hexagonal Pt2SnBi intermetallic in P-6m2, no. 187, (11-20) facet, t_film = 8.5 Å | AM05 (remark: doubtful: it includes the strain energy of another functional's geometry) | surface energy σ: 1.0 J/m²
orthorhombic WMoIrAg intermetallic in Pmm2, no. 25, (010) facet, t_film = 15.7 Å | DFT (r2SCAN) | surface energy σ: 2.2 J/m²
ZnSn2Bi in R3m, (11-20) surface, 6.5 Å film | DFT (LDA) (remark: doubtful: it includes the strain energy of another functional's geometry) | surface energy σ: 0.6 J/m²
rhombohedral Ti4CuAl3 intermetallic in R3m, no. 160, (11-20) facet, t_film = 7.1 Å | hybrid DFT (HSE06) (remark: doubtful: it includes the strain energy of another functional's geometry) | surface energy σ: 1.7 J/m²
tetragonal Sr3Mg2 intermetallic in P4/mmm, no. 123, (101) facet, t_film = 12.3 Å | BLYP (remark: doubtful: it includes the strain energy of another functional's geometry) | surface energy σ: 0.3 J/m²
orthorhombic silver tin selenide Ag2SnSe3 in Fdd2, no. 43, (010) facet, t_film = 19.2 Å | DFT (r2SCAN) (remark: doubtful: it includes the strain energy of another functional's geometry) | surface energy σ: 0.3 J/m²
hexagonal HfAuAl intermetallic in P-62m, no. 189, (10-10) facet, t_film = 5.8 Å | MACE-MPA-0 (machine-learned potential) | surface energy σ: 1.8 J/m²
hexagonal Ru4Rh3 intermetallic in P6_3/m, no. 176, (0001) facet, t_film = 10.7 Å | MS-B86bl (remark: doubtful: it includes the strain energy of another functional's geometry) | surface energy σ: 2.6 J/m²
tetragonal Ag3Cu intermetallic in P4/nmm, no. 129, (100) facet, t_film = 7.1 Å | r²SCAN+SOC (remark: doubtful: it includes the strain energy of another functional's geometry) | surface energy σ: 1.2 J/m²
tetragonal MoFe4 intermetallic in I4/m, no. 87, (110) facet, t_film = 13.5 Å | MACE-MPA-0 (machine-learned potential) | surface energy σ: 3.0 J/m²
tetragonal ZrTi2Mn intermetallic in P4/mmm, no. 123, (110) facet, t_film = 8.5 Å | hybrid DFT (HSE06) (remark: doubtful: it includes the strain energy of another functional's geometry) | surface energy σ: 2.1 J/m²
tetragonal Ba5Ga intermetallic in P4/mmm, no. 123, (110) facet, t_film = 11.7 Å | rVV10 | surface energy σ: 0.4 J/m²